formula & symmetry & system & theory & result \\
\hline
La2W2O9 & P-1 & interstitial Zn & the study of a defect (r²SCAN, against HSE06's band edges, with one trapped carrier's self-interaction removed) & mid-gap defect formation energy in the most favourable chemical-potential limit -1.13 eV; midgap interstitial formation energy E_form relative to the elemental phase -1.13 eV \\
TiSnO4 & Cmmm & Pt on Ti's site & the study of a defect (r²SCAN, against HSE06's band edges) & mid-gap defect formation energy in the most favourable chemical-potential limit 0.53 eV \\
Sn3WO6 & C2/c & Cu at an interstitial site (Cu_i) & the study of a defect (r²SCAN+rVV10, against HSE06's band edges) & mid-gap defect formation energy in the most favourable chemical-potential limit 0.35 eV; midgap interstitial formation energy E_form relative to the elemental phase 0.32 eV \\
aluminium monoxycarbide (Al2CO) & R-3m & Na at an interstitial site (Na_i) & the study of a defect (r²SCAN, against HSE06's band edges) & mid-gap defect formation energy in the most favourable chemical-potential limit 3.14 eV; midgap interstitial formation energy E_form relative to the elemental phase 2.92 eV \\
InAl3P4 & P-43m & Pb on P's site & the study of a defect (r²SCAN, against HSE06's band edges) & mid-gap defect formation energy in the most favourable chemical-potential limit 2.67 eV \\
Mg2Ni3O8 & C2/m & substitutional Cu impurity at the Ni site (Cu_Ni) & the study of a defect (r²SCAN, against HSE06's band edges) & mid-gap defect formation energy in the most favourable chemical-potential limit 0.95 eV \\
Zn2Ti3O8 & P63mc & Ga at an interstitial site (Ga_i) & the study of a defect (r²SCAN, against HSE06's band edges, with one trapped carrier's self-interaction removed) & mid-gap defect formation energy in the most favourable chemical-potential limit -2.85 eV; midgap interstitial formation energy E_form relative to the elemental phase -3.30 eV \\
beta-Ga2O3 & C2/m & Ca on Ga's site & the study of a defect (r²SCAN, against HSE06's band edges, with one trapped carrier's self-interaction removed) & mid-gap defect formation energy in the most favourable chemical-potential limit 1.88 eV \\
CsLiCl2 & P4/nmm & Li vacancy & the study of a defect (r²SCAN, against HSE06's band edges, with one trapped carrier's self-interaction removed) & mid-gap defect formation energy in the most favourable chemical-potential limit -0.42 eV \\
Bi3AsTe6 & R3m & H at an interstitial site (H_i) & the study of a defect (r²SCAN+rVV10, against HSE06's band edges) & mid-gap defect formation energy in the most favourable chemical-potential limit 1.10 eV \\
moganite-type aluminum orthophosphate & - & Pd at an interstitial site (Pd_i) & the study of a defect (r²SCAN, against HSE06's band edges) & mid-gap defect formation energy in the most favourable chemical-potential limit 3.61 eV; midgap interstitial formation energy E_form relative to the elemental phase 3.61 eV \\
HfZrO4 & P-4m2 & interstitial Li & the study of a defect (r²SCAN, against HSE06's band edges) & mid-gap defect formation energy in the most favourable chemical-potential limit -0.22 eV; midgap interstitial formation energy E_form relative to the elemental phase -0.83 eV \\
disilicon dinitride oxide (Si2ON2) & Cmc21 & Al at an interstitial site (Al_i) & the study of a defect (r²SCAN, against HSE06's band edges) & mid-gap defect formation energy in the most favourable chemical-potential limit 5.35 eV; midgap interstitial formation energy E_form relative to the elemental phase 4.07 eV \\
YGG (Y3Ga5O12) & Ia-3d & N at an interstitial site (N_i) & the study of a defect (r²SCAN, against HSE06's band edges) & mid-gap defect formation energy in the most favourable chemical-potential limit 5.71 eV; midgap interstitial formation energy E_form relative to the elemental phase 4.68 eV \\
LuBi3O6 & R-3 & Na on Bi's site & the study of a defect (r²SCAN, against HSE06's band edges) & mid-gap defect formation energy in the most favourable chemical-potential limit -0.65 eV \\
GaAl3Sb4 & P-43m & Zn on Ga's site & the study of a defect (r²SCAN+rVV10, against HSE06's band edges) & mid-gap defect formation energy in the most favourable chemical-potential limit 0.01 eV \\
Cd3BeO4 & Pmn21 & Ag on Cd's site & the study of a defect (r²SCAN, against HSE06's band edges) & mid-gap defect formation energy in the most favourable chemical-potential limit 1.41 eV; formation energy of the defect on its preferred site (Fermi level at midgap, most favourable chemical potentials) 1.36 eV \\
CdZn2Se3 & Cc & substitutional Bi impurity at the Se site (Bi_Se) & the study of a defect (r²SCAN+rVV10, against HSE06's band edges) & mid-gap defect formation energy in the most favourable chemical-potential limit 1.65 eV \\
silicon diphosphate (SiP2O7) & P63/m & Mn at an interstitial site (Mn_i) & the study of a defect (r²SCAN, against HSE06's band edges) & mid-gap defect formation energy in the most favourable chemical-potential limit 3.51 eV; midgap interstitial formation energy E_form relative to the elemental phase 1.49 eV \\
PZT 40/60 (Pb5Zr2Ti3O15) & Pmm2 & N at an interstitial site (N_i) & the study of a defect (r²SCAN, against HSE06's band edges) & mid-gap defect formation energy in the most favourable chemical-potential limit 4.00 eV; midgap interstitial formation energy E_form relative to the elemental phase 2.97 eV \\
Bi3ScO6 & R-3 & Cu at an interstitial site (Cu_i) & the study of a defect (r²SCAN, against HSE06's band edges) & mid-gap defect formation energy in the most favourable chemical-potential limit 1.58 eV; midgap interstitial formation energy E_form relative to the elemental phase 1.58 eV \\
Mg2ZnO3 & P-3m1 & Al at an interstitial site (Al_i) & the study of a defect (r²SCAN, against HSE06's band edges, with one trapped carrier's self-interaction removed) & mid-gap defect formation energy in the most favourable chemical-potential limit 3.85 eV; midgap interstitial formation energy E_form relative to the elemental phase 0.26 eV \\
Hg2Cd2ZnSe5 & I-4m2 & Co at an interstitial site (Co_i) & the study of a defect (r²SCAN+rVV10, against HSE06's band edges) & mid-gap defect formation energy in the most favourable chemical-potential limit 0.83 eV; midgap interstitial formation energy E_form relative to the elemental phase 0.69 eV \\
LaP7 & P21/c & Mn on P's site & the study of a defect (r²SCAN, against HSE06's band edges) & mid-gap defect formation energy in the most favourable chemical-potential limit 2.28 eV \\